Simulation summary

At the PBEsol on HSE06 geometries level, O-site N complexed with Zr-site Sc (N_O–Sc_Zr) in monoclinic ZrO2 (P21/c, #14) (charge +1, spin 1/2, on the O site with 3 Zr at a mean 2.09 Å, about C1 symmetry, nucleus: Zr with 7 O at 2.04 to 2.29 Å, 3.11 Å from the atom with the most spin) (remark: the isotropic part lacks core polarization) shows a ⁹¹Zr anisotropic hyperfine coupling constant b (A∥ = a + 2b) of -3.47 MHz.
According to DFT-HSE06, F on O's site next to Ga on Hf's site in HfZrO4 (Pc) (polar orthorhombic phase, Hf and Zr in alternate (001) planes, charge -1, spin 1/2, on the O site with 2 Hf and 1 Zr at a mean 2.11 Å, about C1 symmetry, nucleus: Zr with 7 O at 2.01 to 2.30 Å, 3.45 Å from the atom with the most spin) (remark: this charge is never the stable one; the isotropic part lacks core polarization) has a ⁹¹Zr anisotropic hyperfine coupling constant b (A∥ = a + 2b) of -0.81 MHz.